Calculated properties

## pristine Pt(111) against a methylated amorphous SiO<sub>2</sub> model of SiOCH bearing 2.8 Si-CH<sub>3</sub> and 1.4 OH groups per nm², initial uptake of tricarbonyl(trimethylenemethane)ruthenium after the inhibitor bis(dimethylamino)dimethylsilane (100 Pa; a layer with a one-molecule gap in each cell wherever it stays, which leaves SiOCH with none), precursor pressure at the surface 10 Pa
transition-state theory on rev-vdW-DF2//r2SCAN+rVV10 (no better than guessing on published processes) results
remark: this method missed its lab check on sticking probabilities; first steps on ideal surfaces, not a film's selectivity; one patch of a glass that a learned potential made; the limits are for a further step that takes 1 s or no time; the slab may have a lower form; this approach missed its lab check on selectivity; uptake on Pt(111) may be too high; uptake on SiOCH may be too low
lower limit of log10 of the uptake rate on Pt(111) over that on SiOCH (250 °C): 9.9
lower limit of log10 of the uptake rate on Pt(111) over that on SiOCH (350 °C): 9.0
upper limit of log10 of the uptake rate on Pt(111) over that on SiOCH (250 °C): 12.3
upper limit of log10 of the uptake rate on Pt(111) over that on SiOCH (350 °C): 13.1